| compound | case | method | remark | result |
|---|---|---|---|---|
| reaction Al(Me-amd)(CH3)2* → Al(Me-amd)(CH3)* + CH3* on Al/Cu-terminated η2-CuAl(001) (axes b < c < a) | Me-amd: N,N'-dimethylacetamidinate | rev-vdW-DF2 | this method missed its lab check | transition-state energy relative to the adsorbed reactant 0.42 eV; E_TS − E(gas-phase reactant) -1.49 eV |
| Ru(cyclo[CH2CHCHCHCHCH])* → Ru* + cyclo[CH2CHCHCHCHCH]* on Ru(10-15) with 11.8 O/nm² preadsorbed | 1.35 nm² cell | r2SCAN+rVV10//rev-vdW-DF2 | the same calculation in rev-vdW-DF2 missed its lab check on clean surfaces' barriers; the layer rearranges into a higher form than its reference, and a lower one may exist; the barrier may be too high, as the path starts above the reactants' lowest state; the search may have missed a lower arrangement of the layer; a lower path may have been missed; only an estimate, as no saddle converged | transition-state energy relative to the adsorbed reactant 1.68 eV |